Computed values

1. AlGaTi in No. 141: DFT-PBEsol volume 15.4 Å³ per atom
2. Al<sub>2</sub>Zn<sub>2</sub>Y in No. 139, Ga<sub>Al</sub>, site fraction 1/10: DFT (LDA) density of states within about 0.4 eV of the Fermi level 0.277 states/eV per atom